{"compound": "SrCuPt₂O₆", "space_group": "Cmmm, orthorhombic", "system": "temperature: 300", "method": "Boltzmann equation in r2SCAN+U", "mean phonon Γ/ω at 300 K (r2SCAN+U BTE) [%]": 0.63, "coherence fraction κC/κL at 300 K (r2SCAN+U, BTE) [%]": 0.53}
{"compound": "PbCu₆O₈", "space_group": "Fm3̄m, cubic", "system": "temperature: 300, grain: 50", "method": "Boltzmann equation in r2SCAN+U", "mean phonon Γ/ω at 300 K (r2SCAN+U BTE) [%]": 1.08, "coherence fraction κC/κL at 300 K (r2SCAN+U, BTE) [%]": 1.79}
{"compound": "Mg₄VO₅", "space_group": "R3̄m, rhombohedral", "system": "temperature: 300", "method": "Boltzmann equation in r2SCAN+U", "mean phonon Γ/ω at 300 K (r2SCAN+U BTE) [%]": 0.68, "coherence fraction κC/κL at 300 K (r2SCAN+U, BTE) [%]": 1.93}
{"compound": "2H-CuScO2", "space_group": "P63/mmc", "system": "temperature: 300", "method": "Boltzmann equation in r2SCAN+U", "mean phonon Γ/ω at 300 K (r2SCAN+U BTE) [%]": 1.32, "coherence fraction κC/κL at 300 K (r2SCAN+U, BTE) [%]": 0.84}
{"compound": "WMoF₆", "space_group": "R3̄, rhombohedral", "system": "temperature: 300", "method": "Boltzmann equation in r2SCAN+U+rVV10", "mean phonon Γ/ω at 300 K (r2SCAN+U BTE) [%]": 3.21, "coherence fraction κC/κL at 300 K (r2SCAN+U, BTE) [%]": 5.84}
{"compound": "CuPtO₂", "space_group": "Pmna, orthorhombic", "system": "temperature: 300", "method": "Boltzmann equation in r2SCAN+U", "mean phonon Γ/ω at 300 K (r2SCAN+U BTE) [%]": 0.57, "coherence fraction κC/κL at 300 K (r2SCAN+U, BTE) [%]": 0.20}
{"compound": "K₂Cu₃(SeO₃)₄", "space_group": "P1̄, triclinic", "system": "temperature: 300", "method": "Boltzmann equation in r2SCAN+U", "mean phonon Γ/ω at 300 K (r2SCAN+U BTE) [%]": 5.20, "coherence fraction κC/κL at 300 K (r2SCAN+U, BTE) [%]": 35.00}
{"compound": "Ba₆Mn₅O₁₅", "space_group": "R32, rhombohedral", "system": "temperature: 300", "method": "Boltzmann equation in r2SCAN+U", "mean phonon Γ/ω at 300 K (r2SCAN+U BTE) [%]": 2.60, "coherence fraction κC/κL at 300 K (r2SCAN+U, BTE) [%]": 16.00}
{"compound": "MoO(OH)", "space_group": "Pmn2₁, orthorhombic", "system": "temperature: 300", "method": "Boltzmann equation in r2SCAN+U", "mean phonon Γ/ω at 300 K (r2SCAN+U BTE) [%]": 0.54, "coherence fraction κC/κL at 300 K (r2SCAN+U, BTE) [%]": 0.27}
{"compound": "KVO₃", "space_group": "Pbcm, orthorhombic", "system": "temperature: 300", "method": "Boltzmann equation in r2SCAN+U", "mean phonon Γ/ω at 300 K (r2SCAN+U BTE) [%]": 9.67}
{"compound": "KCoO₂", "space_group": "P4/nmm, tetragonal", "system": "temperature: 300", "method": "Boltzmann equation in r2SCAN+U+rVV10", "mean phonon Γ/ω at 300 K (r2SCAN+U BTE) [%]": 1.80, "coherence fraction κC/κL at 300 K (r2SCAN+U, BTE) [%]": 2.00}
{"compound": "K₂Cu₂(SeO₃)₃", "space_group": "C2/m, monoclinic", "system": "temperature: 300", "method": "Boltzmann equation in r2SCAN+U", "mean phonon Γ/ω at 300 K (r2SCAN+U BTE) [%]": 4.80, "coherence fraction κC/κL at 300 K (r2SCAN+U, BTE) [%]": 31.00}
{"compound": "Cs4Cu2HgO4", "space_group": "C2/m", "system": "temperature: 300", "method": "Boltzmann equation in r2SCAN+U", "mean phonon Γ/ω at 300 K (r2SCAN+U BTE) [%]": 8.10}
{"compound": "KNaNi2O4", "space_group": "P1", "system": "temperature: 300", "method": "Boltzmann equation in r2SCAN+U", "mean phonon Γ/ω at 300 K (r2SCAN+U BTE) [%]": 2.70, "coherence fraction κC/κL at 300 K (r2SCAN+U, BTE) [%]": 30.00}
{"compound": "Cu2NiGeO4", "space_group": "P2/m", "system": "temperature: 300", "method": "Boltzmann equation in r2SCAN+U", "mean phonon Γ/ω at 300 K (r2SCAN+U BTE) [%]": 1.87, "coherence fraction κC/κL at 300 K (r2SCAN+U, BTE) [%]": 0.78}
{"compound": "Mo₂Si₂O₇", "space_group": "C2/m, monoclinic", "system": "temperature: 300", "method": "Boltzmann equation in r2SCAN+U", "mean phonon Γ/ω at 300 K (r2SCAN+U BTE) [%]": 1.35, "coherence fraction κC/κL at 300 K (r2SCAN+U, BTE) [%]": 1.82}
{"compound": "WMo(BO₃)₂", "space_group": "R3̄, rhombohedral", "system": "temperature: 300, grain: 20", "method": "Boltzmann equation in r2SCAN+U", "mean phonon Γ/ω at 300 K (r2SCAN+U BTE) [%]": 0.60, "coherence fraction κC/κL at 300 K (r2SCAN+U, BTE) [%]": 0.77}
{"compound": "Al₂TiV₂O₁₀", "space_group": "P2₁/m, monoclinic", "system": "temperature: 300", "method": "Boltzmann equation in r2SCAN+U", "mean phonon Γ/ω at 300 K (r2SCAN+U BTE) [%]": 1.31, "coherence fraction κC/κL at 300 K (r2SCAN+U, BTE) [%]": 9.81}
{"compound": "Mn4B6O13", "space_group": "I-43m", "system": "temperature: 300", "method": "Boltzmann equation in r2SCAN+U", "mean phonon Γ/ω at 300 K (r2SCAN+U BTE) [%]": 1.00, "coherence fraction κC/κL at 300 K (r2SCAN+U, BTE) [%]": 3.00}
{"compound": "NiCoO₂", "space_group": "P4/mmm, tetragonal", "system": "temperature: 300, grain: 20", "method": "Boltzmann equation in r2SCAN+U", "mean phonon Γ/ω at 300 K (r2SCAN+U BTE) [%]": 1.84, "coherence fraction κC/κL at 300 K (r2SCAN+U, BTE) [%]": 1.00}
{"compound": "Mg₃VO₄", "space_group": "Pm3̄m, cubic", "system": "temperature: 300", "method": "Boltzmann equation in r2SCAN+U", "mean phonon Γ/ω at 300 K (r2SCAN+U BTE) [%]": 0.68, "coherence fraction κC/κL at 300 K (r2SCAN+U, BTE) [%]": 1.31}
{"compound": "WO₂", "space_group": "P2₁2₁2₁, orthorhombic", "system": "temperature: 300, grain: 50", "method": "Boltzmann equation in r2SCAN+U", "mean phonon Γ/ω at 300 K (r2SCAN+U BTE) [%]": 0.50, "coherence fraction κC/κL at 300 K (r2SCAN+U, BTE) [%]": 2.21}
{"compound": "K3CuO2", "space_group": "P41212", "system": "temperature: 300", "method": "Boltzmann equation in r2SCAN+U", "mean phonon Γ/ω at 300 K (r2SCAN+U BTE) [%]": 25.9}
{"compound": "MgVO₂", "space_group": "P4/mmm, tetragonal", "system": "temperature: 300", "method": "Boltzmann equation in r2SCAN+U", "mean phonon Γ/ω at 300 K (r2SCAN+U BTE) [%]": 0.81, "coherence fraction κC/κL at 300 K (r2SCAN+U, BTE) [%]": 0.47}